Calculated properties

monoclinic HfO₂, hafnium-site osmium, charge +1, spin 3/2, about C1 symmetry, nucleus: Hf with 7 O at 2.04 to 2.21 Å, 3.19 Å from the atom with the most spin by HSE06 hybrid DFT (remark: hardly checked against measurements for such a metal; the isotropic part lacks core polarization) => principal ¹⁷⁷Hf hyperfine value (smallest in size) 9.44 MHz, principal ¹⁷⁷Hf hyperfine value (middle in size) 9.90 MHz, principal ¹⁷⁷Hf hyperfine value (largest in size) 11.8 MHz